First-principles data

- gaseous GeMe3(OtBu), name: (tert-butoxy)trimethylgermane: binary-encounter-Bethe (BEB) theory on G0W0 levels//ωB97X-D3(BJ) (remark: not checked against measurements) total electron-impact ionization cross section at 10 eV 0.0565 Å², total electron-impact ionization cross section at 12 eV 0.721 Å², total electron-impact ionization cross section at 15 eV 3.14 Å², total electron-impact ionization cross section at 20 eV 9.39 Å², total electron-impact ionization cross section at 30 eV 18.3 Å², total electron-impact ionization cross section at 50 eV 25.4 Å²
- gaseous BiH2, name: bismuth dihydride: binary-encounter-Bethe (BEB) theory on G0W0 levels//ωB97X-D3(BJ) (remark: not checked against measurements) total electron-impact ionization cross section at 10 eV 0.312 Å², total electron-impact ionization cross section at 12 eV 1.00 Å², total electron-impact ionization cross section at 15 eV 2.35 Å², total electron-impact ionization cross section at 20 eV 3.93 Å², total electron-impact ionization cross section at 30 eV 5.65 Å², total electron-impact ionization cross section at 50 eV 6.33 Å²
- gaseous ReBr5, name: rhenium pentabromide: binary-encounter-Bethe (BEB) theory on G0W0 levels//ωB97X-D3(BJ) (remark: not checked against measurements) total electron-impact ionization cross section at 10 eV 0.157 Å², total electron-impact ionization cross section at 12 eV 1.98 Å², total electron-impact ionization cross section at 15 eV 6.51 Å², total electron-impact ionization cross section at 20 eV 13.5 Å², total electron-impact ionization cross section at 30 eV 21.7 Å², total electron-impact ionization cross section at 50 eV 26.9 Å²
- gaseous La(OEt)3, name: triethoxolanthanum: binary-encounter-Bethe (BEB) theory on G0W0 levels//ωB97X-D3(BJ) (remark: not checked against measurements) total electron-impact ionization cross section at 10 eV 0.356 Å², total electron-impact ionization cross section at 12 eV 1.70 Å², total electron-impact ionization cross section at 15 eV 4.77 Å², total electron-impact ionization cross section at 20 eV 11.2 Å², total electron-impact ionization cross section at 30 eV 20.4 Å², total electron-impact ionization cross section at 50 eV 28.3 Å²